Simulation summary

Crystal & Functional & Remark & Result \\
\hline
Fm-3m Pt(110) on Cmcm HfTe5(010) & r2SCAN+rVV10 & - & separation work 1.78 J/m2; shortest nearest-neighbour distance across the interface 2.56 angstrom; contact potential V_c 0.892 eV \\
Pt(111) [Fm-3m]/Ag3AsS4(010) [Pmn2_1] & r2SCAN+rVV10 & this method failed a lab check: work of separation & separation work 2.10 J/m2 \\
LaN(100) [Fm-3m]/Ta3N5(110) [Cmcm] & r2SCAN+rVV10 & - & separation work 1.63 J/m2; shortest nearest-neighbour distance across the interface 2.02 angstrom; interfacial dipole energy -2.64 eV \\
TaSi2(10-10) [P6_422]/TiW(100) [Fd-3m] [bcc (100)] & r2SCAN+rVV10 & - & separation work 4.73 J/m2; shortest nearest-neighbour distance across the interface 2.40 angstrom; contact potential V_c 0.770 eV \\
SrTl(111) [Pm-3m]/Al5C3N(0001) [P6_3/mmc] & r2SCAN+rVV10 & this method failed a lab check: work of separation & separation work 0.880 J/m2 \\
film of Na(110) on Sr-ended SrHfO3(101) (orthorhombic perovskite type) & r2SCAN+rVV10 & this method failed a lab check: a work of adhesion's change between two substrates & ideal work of separation (W_sep) 0.610 J/m2; adhesion work (no more than twice the surface energy of the metal) 0.526 J/m2; contact angle 0 degrees \\
I-43d Bi4Ge3O12(100) on P21/c TaON(100) & r2SCAN+rVV10 & - & separation work 1.54 J/m2; shortest nearest-neighbour distance across the interface 1.92 angstrom; interfacial dipole energy -0.904 eV \\
P43212 Cu2S(101) on Amm2 BaTiO3(100) & r2SCAN+rVV10 & - & separation work 0.683 J/m2; shortest nearest-neighbour distance across the interface 1.87 angstrom; interfacial dipole energy 2.24 eV \\
R-3m MgAl2Se4(0001) on P42/mnm SnO2(100) & r2SCAN+rVV10 & - & separation work 0.303 J/m2; shortest nearest-neighbour distance across the interface 3.12 angstrom; interfacial dipole energy -1.21 eV \\
Cu2ZnGeSe4(001) [I-42m]/InGa3N4(010) [Cm] [wurtzite (11-20)] & r2SCAN+rVV10 & - & separation work 1.12 J/m2; shortest nearest-neighbour distance across the interface 1.94 angstrom; interfacial dipole energy -0.457 eV \\
Cmcm CaSO4(010) on P4/nmm BaHCl(001) & r2SCAN+rVV10 & - & separation work 0.219 J/m2; shortest nearest-neighbour distance across the interface 2.81 angstrom; interfacial dipole energy -0.243 eV \\
HgIn(01-12) [R-3m]/Cu(110) [Fm-3m] & r2SCAN+rVV10 & - & separation work 2.24 J/m2; shortest nearest-neighbour distance across the interface 2.63 angstrom; contact potential V_c -0.549 eV \\
P63/mmc Re(0001) on P63/mmc Tc(0001) & r2SCAN+rVV10 & - & separation work 5.96 J/m2; shortest nearest-neighbour distance across the interface 2.76 angstrom; contact potential V_c 0.382 eV \\
SnO(001) [P4/nmm]/K2Se3(010) [Cmc2_1] & r2SCAN+rVV10 & - & separation work 0.360 J/m2; shortest nearest-neighbour distance across the interface 2.61 angstrom; interfacial dipole energy 0.181 eV \\
LiNbO2(0001) [P6_3/mmc]/ZnGa2O4(111) [Fd-3m] & r2SCAN+rVV10 & - & separation work 2.83 J/m2; shortest nearest-neighbour distance across the interface 1.77 angstrom; interfacial dipole energy -1.59 eV \\
PaAs(100) [Fm-3m]/PmPo(100) [Fm-3m] & r2SCAN+rVV10 & - & separation work 0.871 J/m2; shortest nearest-neighbour distance across the interface 3.05 angstrom; contact potential V_c -0.0364 eV \\